Computed values

Sc₂Fe₃Ag₃O₃F₁₂ (space group R32, no. 155) by DFT (r2SCAN) -> net magnetization μ₀M with unconstrained spin directions 0.00 T, net magnetization per magnetic atom after relaxation of the spin directions 0.00 Bohr magnetons
Fe₂GeO₅ (space group Pbam, no. 55) by r2SCAN+U -> net magnetization μ₀M with unconstrained spin directions 0.00 T, net magnetization per magnetic atom after relaxation of the spin directions 0.00 Bohr magnetons
Tc₃Mo₂ThO₁₄ (space group R3̄m, no. 166) by r2SCAN+U -> net magnetization μ₀M with unconstrained spin directions 0.00 T, net magnetization per magnetic atom after relaxation of the spin directions 0.00 Bohr magnetons
YCu3InTc3O12 (space group R-3) by r2SCAN+U -> net magnetization μ₀M with unconstrained spin directions 0.20 T, EFM − E_min (minimum over collinear and non-collinear orders) 157 meV per magnetic atom
Mn₃Li₈Si₄O₁₅ (space group Cm, no. 8) by r2SCAN+U -> net magnetization μ₀M with unconstrained spin directions 0.00 T, EFM − E_min (minimum over collinear and non-collinear orders) 195 meV per magnetic atom
Ta₄Fe₆O₁₉ (space group P3̄1m, no. 162) by DFT (r2SCAN) -> net magnetization μ₀M with unconstrained spin directions 0.00 T, net magnetization per magnetic atom after relaxation of the spin directions 0.00 Bohr magnetons
Tc₈Mn₃Cu₃Ca₂O₂₄ (space group Pmmm, no. 47) by r2SCAN+U -> net magnetization μ₀M with unconstrained spin directions 0.03 T, net magnetization per magnetic atom after relaxation of the spin directions 0.08 Bohr magnetons
beta-MnO2 (space group P42/mnm) by r2SCAN+U -> net magnetization μ₀M with unconstrained spin directions 0.00 T, net magnetization per magnetic atom after relaxation of the spin directions 0.00 Bohr magnetons
MgMn2Zn (space group Fm-3m) by DFT (r2SCAN) -> net magnetization μ₀M with unconstrained spin directions 0.74 T, EFM − E_min (minimum over collinear and non-collinear orders) 91 meV per magnetic atom
Ru₄Al₃ScSr₈O₂₄ (space group Pm3̄m, no. 221) by DFT (r2SCAN) -> net magnetization μ₀M with unconstrained spin directions 0.01 T, net magnetization per magnetic atom after relaxation of the spin directions 0.07 Bohr magnetons
RhFe₃O₆ (space group Pna2₁, no. 33) by r2SCAN+U -> net magnetization μ₀M with unconstrained spin directions 0.16 T, EFM − E_min (minimum over collinear and non-collinear orders) 212 meV per magnetic atom
copper(I) ferrite (space group I2₁3, no. 199) by r2SCAN+U -> net magnetization μ₀M with unconstrained spin directions 0.00 T, net magnetization per magnetic atom after relaxation of the spin directions 0.00 Bohr magnetons
MgVO2 (space group R-3m) by DFT (r2SCAN) -> net magnetization μ₀M with unconstrained spin directions 0.00 T, net magnetization per magnetic atom after relaxation of the spin directions 0.00 Bohr magnetons
Li8Mn3Sn4O15 (space group Cm) by r2SCAN+U -> net magnetization μ₀M with unconstrained spin directions 0.00 T, net magnetization per magnetic atom after relaxation of the spin directions 0.00 Bohr magnetons
BaHg3Sc2Ru2O12 (space group Pn-3) by r2SCAN+rVV10 -> net magnetization μ₀M with unconstrained spin directions 0.00 T, EFM − E_min (minimum over collinear and non-collinear orders) 88 meV per magnetic atom
iron trifluoride (space group P4₃32, no. 212) by r2SCAN+U -> net magnetization μ₀M with unconstrained spin directions 0.00 T, net magnetization per magnetic atom after relaxation of the spin directions 0.00 Bohr magnetons